{"compound": "Au2Pd2SnSb", "space_group": "R3m", "system": "on the lattice of Au2In2SnSb", "method": "DFT-PBEsol", "product of resistivity and electron mean free path along the c direction [10⁻¹⁶ Ω m²]": 25.68}
{"compound": "hexagonal Y₃RhIn₂Al₃", "space_group": "P6̄2m, No. 189", "method": "SevenNet-l3i5 (machine-learned potential)", "incompressibility [GPa]": 75}
{"compound": "trigonal Pb₅ZnSe₂Te₄", "space_group": "P3m1, No. 156", "method": "DFT (r2SCAN)", "calculated bandgap [eV]": 0.72}
{"compound": "tetragonal CaRuZn₂", "space_group": "P4/mmm, No. 123", "method": "SOGGA11", "incompressibility [GPa]": 72}
{"compound": "Au2ZnSiS4", "space_group": "I-4", "method": "PBEsol+D3(BJ)", "E_f [eV per atom]": -0.41}
{"compound": "Sn2Si3Ge3", "space_group": "Pm", "method": "DFT (LDA)", "atomic volume [Å³/atom]": 24.0}
{"compound": "orthorhombic SO₂Cl₂", "space_group": "Fdd2, No. 43", "system": "at a pressure of 4 GPa", "method": "PET-OMat-S+D3(BJ) (machine-learned potential)", "lowest q = 0 optical phonon frequency ν_opt (minus sign if imaginary) [cm⁻¹]": -68.31}
{"compound": "rhombohedral Ca₂PtSe", "space_group": "R3̄m, No. 166", "method": "mBJ", "remark": "doubtful", "hole effective mass (harmonic mean over directions) [m0]": 0.432}